Crystal	Symmetry	System	Method	Remark	Result
PtAl2	Fm-3m	Rh_Pt, rich limits from the elemental reference phases or the onset of spontaneous vacancy formation, neglecting secondary compound phases	optB86b-vdW on r2SCAN geometries	not checked against measurements	heat of solution of bulk rhodium at the Pt-rich limit 0.71 eV; heat of solution of bulk rhodium at the Al-rich limit -1.95 eV
gaseous Hf(OMe)4(AsH3)	-	name: (arsine)tetramethoxohafnium	binary-encounter-Bethe (BEB) theory on G0W0 levels//ωB97X-D3(BJ)	not checked against measurements	total electron-impact ionization cross section at 70 eV 29.9 Å²; total electron-impact ionization cross section at 100 eV 29.3 Å²; total electron-impact ionization cross section at 200 eV 23.6 Å²; total electron-impact ionization cross section at 500 eV 14.0 Å²; total electron-impact ionization cross section at 1000 eV 8.53 Å²
the reaction Zr(N(CH3)2)3(Cp)* → Zr(cyclo[CCHCHCHCH])(N(CH3)2)3* + H* on Al-terminated D023-ZrAl3(110)	-	-	RPBE//rev-vdW-DF2	-	transition-state energy referenced to the vapor-phase reactant 1.27 eV
Ge/Ce co-doped tetragonal Hf0.5Zr0.5O2 (P42/nmc) with 6.25% Ge and 6.25% Ce on the cation sites	-	fully relaxed, single Hf14Zr14Ge2Ce2O64 SQS	HSE06 on r2SCAN+rVV10 geometries	the same calculation in r2SCAN+rVV10 missed its lab check	E − E_Pca2_1 -31.6 meV per formula unit
layered hexagonal phase of ZnS with a magnesium cation fraction of 25%, constrained to stay flat	-	fully relaxed, single Zn36Mg12S48 SQS	HSE06 on r2SCAN+rVV10 geometries	this method missed its lab check	theoretical energy band gap (counting any defect levels) 2.7 eV
cubic CaF2	-	Br hopping between interstitial positions, path: the lowest for long-range travel within one plane, charge -1	r²SCAN	a rival form or path lies close; not checked against measurements	migration energy at +2% biaxial strain in the (001) plane for the most favorable orientation 0.333 eV; activation energy for migration in the most favorable orientation, uniaxially stressed along [110] to +1% strain 0.295 eV
C in fcc Cu: grain-boundary diffusion, Σ9 (114)[1-10] symmetric tilt	-	-	r²SCAN	this method missed its lab check	Q along [1-10] (formation + migration) 0.77 eV; Q along [22-1] (formation + migration) 1.41 eV; activation energy in the easiest direction minus the bulk value -0.39 eV; activation energy in the easiest direction minus the bulk value, plus the segregation energy -0.93 eV
ZnO	-	Na_Zn-V_O, charge -1, Cs symmetry, atom: the defect's Na, with 3 O as neighbours	RPBE at r2SCAN's lattice	-	Einstein wavenumber ν̃_E in the stiffest direction with the remaining atoms held fixed 301 1/cm
the reaction Co(CH2CHCH2)(CO)3* → Co(CH2CHCH2)(CO)2* + CO* on Si-terminated CoSi2(111) precovered with 6.1 I per nm²	-	1.49 nm² cell	harmonic transition-state theory on r2SCAN+rVV10//rev-vdW-DF2	the same calculation in rev-vdW-DF2 missed its lab check on clean surfaces' barriers; the barrier may be far too high, as the path may not begin at the reactant's lowest pose; the layer rearranges into a higher form than its reference, and a lower one may exist; the search may have missed a lower arrangement of the layer; no saddle was found on the path; may be too fast, as any rise to the separated fragments isn't counted	log10 of the forward rate constant in s⁻¹ at 200 °C 9.3; log10 of the forward rate constant in s⁻¹ at 300 °C 9.9; log10 of the forward rate constant in s⁻¹ at 400 °C 10.4; log₁₀ of the reaction probability per gas-surface collision at 300 °C, without blocking by the layer -3.2
orthorhombic Pca2₁ ZrO2	-	(101)-oriented layer strained biaxially by +1%, whole-crystal polarization flip in which oxygen goes through the planes of metal atoms, by way of Pbcm	r2SCAN+rVV10	-	cell volume per cation at the saddle point 33.78 Å3; theoretical energy band gap (at the transition state) 4.5 eV
amorphous Ga-Zn-O with Ga:Zn = 1:5	-	O atom (bonded to 4 Zn at 1.93 to 2.03 Å), quenched, defect-free, sample ID 4	r²SCAN	such values missed their lab check; a learned potential made the glass; the sign means little, as η is near 1	oxygen-17 quadrupolar coupling C_Q 1.85 MHz; EFG asymmetry parameter η 0.92
the reaction Cu(hfac)(vtms)* → Cu(hfac)* + vtms* on Al/Cu-terminated η2-CuAl(001) (axes b < c < a)	-	hfac: hexafluoroacetylacetonate, vtms: vinyltrimethylsilane, SiC5H12	harmonic transition-state theory on rev-vdW-DF2	this method missed its lab check on barriers; it probably has a faster way to split; only an estimate, as no saddle converged	log10 of the forward rate constant in s⁻¹ at 200 °C 6.9; log10 of the forward rate constant in s⁻¹ at 300 °C 8.0; log10 of the forward rate constant in s⁻¹ at 400 °C 8.8; log10 k_b (s⁻¹ per site, unit coverages) at 300 °C 2.9; log₁₀ of the surface reaction probability per collision from the gas phase at 300 °C 0.0
EtOH adsorbed on bare Si(111), with adatoms and rest atoms (2×2)	-	coverage 0.65 per nm², intact	r2SCAN+rVV10	-	closest bonding distance of adsorbate O to surface Si 2.00 Å; maximum change in C–O bond length upon adsorption 0.057 Å; maximum change in O–H bond length upon adsorption 0.010 Å
4H-SiC	-	Al_Si-Mg_Si, 4H polytype, charge -1, spin 1, on the hexagonal site of Si and the quasi-cubic site of Si, about Cs symmetry, nucleus: Si with 4 C at 1.85 to 1.89 Å, 3.84 Å from the atom with the most spin, mean of 2 alike	r2SCAN on HSE06 geometries	-	∫(ρ↑ − ρ↓) dV over the atom's Voronoi cell 0.002 electrons
ScN	Fm-3m	(110)[1-10] shear loading, all other σ_ij = 0	r²SCAN	past the first instability in r2SCAN	elastic strain energy per atom at a shear strain of 28% 303.4 meV per atom; elastic strain energy per atom at a shear strain of 31.5% 357.8 meV per atom; elastic strain energy per atom at a shear strain of 35% 410.7 meV per atom
amorphous In3GaZn2O8 capped with amorphous Al2O3	-	Al atom (bonded to 4 O at 1.72 to 1.85 Å; 2.2 Å from the defect's centre; 2.2 Å into the amorphous Al2O3 from the interface) at an O vacancy (charge +2; 2.1 Å into the amorphous Al2O3 from the interface) in a stack	HSE06 ΔSCF	atoms' shifts narrowly missed their lab check; one small model of the interface; includes a wider rearrangement of the stack; atoms move off their sites; the frozen core made Al's shifts 12% off in test molecules	Al 2p binding energy shift relative to the average inside the defect-free amorphous Al2O3 0.83 eV